Computed values

compound  space group  theory  result
Cu₅ZnGa₂  I4/mmm, tetragonal  r2SCAN  avg. Bader charge (Cu) -0.11 e; avg. Bader charge (Zn) 0.23 e; avg. Bader charge (Ga) 0.15 e
Y₃NiAg₂In₃  P6̄2m, hexagonal  r2SCAN  avg. Bader charge (Y) 1.65 e; avg. Bader charge (Ni) -0.89 e; avg. Bader charge (Ag) -1.41 e; avg. Bader charge (In) -0.42 e
Pb3Zr2TiO9  Cm  r2SCAN  avg. Bader charge (Pb) 1.39 e; avg. Bader charge (Zr) 2.66 e; avg. Bader charge (Ti) 2.29 e; avg. Bader charge (O) -1.31 e
C₇H₄O₃Pb  P2₁/c, monoclinic  r2SCAN+rVV10  avg. Bader charge (Pb) 1.48 e; avg. Bader charge (H) 0.05 e; avg. Bader charge (C) 0.30 e; avg. Bader charge (O) -1.26 e
Cu5Ag2  I4/mmm  r2SCAN  avg. Bader charge (Cu) 0.02 e; avg. Bader charge (Ag) -0.05 e
BaCo₄Ge₆  I4̄2m, tetragonal  r2SCAN  avg. Bader charge (Ba) 1.10 e; avg. Bader charge (Co) -0.21 e; avg. Bader charge (Ge) -0.04 e
ScCo₂Ge₂  I4/mmm, tetragonal  r2SCAN  avg. Bader charge (Sc) 1.62 e; avg. Bader charge (Co) -0.28 e; avg. Bader charge (Ge) -0.53 e
ordered Ba₀.₅Ca₀.₅Ga  Pnma, orthorhombic  r2SCAN  avg. Bader charge (Ba) 1.18 e; avg. Bader charge (Ca) 1.31 e; avg. Bader charge (Ga) -1.25 e